HSEsol predicts that trigonal Hf3Zr2TiN6 (No. 164) has a density of states within about 0.4 eV of the Fermi energy of 0.270 states/eV per atom.
rSCAN predicts that the Y(Zr) defect in 1T-ZrTe2 (1 in 9) has a density of states within about 0.4 eV of the Fermi energy of 0.216 states/eV per atom.
r2SCAN+D3(BJ) gives the neutral V(Te) defect (site 5 of 5) in trigonal ordered Hf0.2Ti0.8Te2 (No. 164) (45-atom cell) a density of states within about 0.4 eV of the Fermi energy of 0.514 states/eV per atom.
r2SCAN meta-GGA gives Ca4Cd3HgGe4 (I-42m) a density of states within about 0.4 eV of the Fermi energy of 0.209 states/eV per atom and an E_mix (ref. CaHgGe and CaCdGe, both P4/nmm) of -2.763 meV atom⁻¹.